First-principles data

| formula | space group | case | theory | remark | change in total magnetization [Bohr magnetons] |
|---|---|---|---|---|---|
| CoTi4S8 | C2/m | neutral Ti vacancy, site 4h at 0 0.26 0.5, Ti-rich | r2SCAN | ends as Co on Ti's site, 4.5 Å from a vacancy of Co | -0.9 |
| Cu₅Si₂S₇ | Cc | neutral Si monovacancy (V_Si), 4a site (0.14, 0.17, 0.71), Si-rich conditions | r2SCAN | ends as Cu on Si's site beside a vacancy of Cu | 0.0 |
| PtAu | P-3m1 | neutral Pt vacancy, Pt-rich | r2SCAN | ends as Au on Pt's site beside a vacancy of Au | 0.0 |
| V₄Cu₃S₈ | Cm | neutral vanadium monovacancy (v_V), 4b site (0.11, 0.28, 0.56), under V-rich conditions | r2SCAN | ends as Cu on V's site, 4.0 Å from a vacancy of Cu | -5 |
| CuPt₃Sc₄ | R3̄m | neutral Sc monovacancy (V_Sc), 6c site (0, 0, 0.13), under Sc-rich conditions | r2SCAN | ends as Cu on Sc's site beside a vacancy of Cu | 0.0 |
| L10 CoPt | P4/mmm | neutral Pt vacancy, Pt-rich | r2SCAN | ends as Co on Pt's site, 4.6 Å from a vacancy of Co | -0.6 |
| Ag2HgGeS4 | I-42m | neutral Hg vacancy, Hg-rich | r2SCAN | ends as Ag on Hg's site beside a vacancy of Ag | 0.0 |
| Ta₂Zr₄C₅ | C2/m | neutral Ta monovacancy (V_Ta), under tantalum-rich conditions | r2SCAN | ends as Zr on Ta's site beside a vacancy of Zr | 0.0 |
| Ti₅HfN₅ | C2/m | neutral Hf monovacancy (V_Hf), under hafnium-rich conditions | r2SCAN | ends as Ti on Hf's site beside a vacancy of Ti | 0.0 |
| Ni₂YSi | Pnma | neutral Si monovacancy (V_Si), under silicon-rich conditions | r2SCAN | ends as Ni on Si's site beside a vacancy of Ni | 0.0 |